Simulation summary

Calculations on the gas-phase reaction SiH3CH3 → CH4 + SiH2 with PBE0-D3(BJ) (remark: the same calculation in ωB97M-V missed its lab check on main-group barriers) yield an Eyring activation enthalpy at 298 K (single step) of 288.0 kJ mol⁻¹ and a transition-state entropy relative to reactants at 298 K and 1 bar, one step of 17 J/(mol K).
Calculations on Ge_{Si}-O_{N} in β-Si3N4 (charge -1, on the N site with 3 Si at 1.73 Å, atom: Si with 1 O at 1.63 Å and 3 N at 1.73 to 1.74 Å, 1.6 Å from the defect) with PBEsol ΔSCF on r2SCAN geometries (remark: such values missed their lab check; the frozen core may make Si's shifts 10 to 20% too large) yield a Si 2p XPS chemical shift relative to the defect-free host of -0.12 eV.
Calculations on the point defect N_{O} in α-Ga2O3 (space group R-3c) with DD-RSH-CAM (remark: this method missed its lab check on levels) yield a 0–0 transition energy for hole capture starting from charge state -1 of 3.26 eV, an E_rel (h⁺ capture at q = -1) of 1.27 eV, a mean phonon energy Eph for capture of a hole by the -1 charge state of 58 meV, a lower bound to the Huang-Rhys S factor for hole capture at a centre in charge state -1 of 22.1, a classical barrier ΔEb for non-radiative hole capture in the -1 charge state of 0.77 eV and a peak emission energy Eem for hole capture at charge -1 (if radiative) of 1.99 eV.
Calculations on F2 adsorbate on chlorinated P2_1/c HfO2(-111), 2.3 terminal and 6.9 bridging Cl nm⁻² (molecular adsorption, coverage 0.76 nm⁻²) with RPBE-D3//r2SCAN+rVV10 (remark: not checked against measurements; at best metastable, as a reacted form is lower in r2SCAN+rVV10) yield an adsorption energy (negative if bound) of -0.18 eV.
With PBEsol on rescaled r2SCAN geometries, we obtain for N at a vacancy trap site in cubic W (space group Im-3m) (remark: not checked against measurements) a log₁₀ cv for 50% N trapping at 100 °C (cv in vacancies per host atom) of -34.9, a log₁₀ cv for 50% N trapping at 400 °C (cv in vacancies per host atom) of -19.4 and a log₁₀ cv for 50% N trapping at 800 °C (cv in vacancies per host atom) of -12.3.
Calculations on layered hexagonal (held flat) AlN with Lu on 8.33% of the cation sites (clamped to the wurtzite phase's (0001) plane at +1% biaxial strain, one quasi-random Al44Lu4N48 cell) with r²SCAN (remark: not checked against measurements) yield an energy difference from the wurtzite film, E − E_film(wurtzite) of 335.0 meV per formula unit.
Calculations on interstitial H in amorphous In-Ga oxide (In:Ga = 2:1) (charge +1, as a hydroxyl whose O is bonded to Ga at 1.89 Å, In at 2.33 Å, In at 2.35 Å, with the next O 1.64 Å from H) with r²SCAN (remark: a learned potential made the glass; this method's wavenumbers just missed their lab check) yield a harmonic ν(O-H) of 2993 cm⁻¹, an O–H bond length of 1.003 Å and a Bader charge of H of 0.62 e.
With ωB97M-V without VV10//ωB97X-D3(BJ), we obtain for gaseous SiCl2(SMe2) (name: dichloro(dimethyl sulfide)silicon) a net dipole moment of 5.14 D.
With r2SCAN+rVV10//rev-vdW-DF2, we obtain for CCHCHCHCCH2CH2CO* + O* → CCHCHCHCCHCH2CO* + OH* on Rh(211) (remark: not checked against measurements; the slab's lower magnetic state isn't used) a reaction energy relative to isolated adsorbed species, without coadsorbate interactions of -0.64 eV.
Calculations on the gas-phase dissociation InMe3(NH3)⁺ → InMe3 + NH3⁺ with ωB97M-V//ωB97X-D3(BJ) (remark: not checked against measurements) yield a dissociation energy at 0 K of 3.27 eV.
Calculations on gaseous GaMe(nBu)⁻ (singlet, anion of: butyl(methyl)gallium) with ωB97X-D3(BJ) yield a zero point energy (ZPE) of 4.203 eV.
With harmonic transition-state theory on rev-vdW-DF2, we obtain for the splitting of surface-bound SiH into hydrogen and silicon adatoms on the (0001) face of ruthenium precovered with 11.8 fluorine atoms per square nanometer (1.02 nm² of surface per periodic cell) (remark: this method missed its lab check on clean surfaces' barriers; an adsorbed state may be short-lived; only an estimate, as no saddle converged) a log10 of the forward rate constant in s⁻¹ at 200 °C of 5.8, a log10 of the forward rate constant in s⁻¹ at 300 °C of 7.1 and a log10 of the forward rate constant in s⁻¹ at 400 °C of 8.0.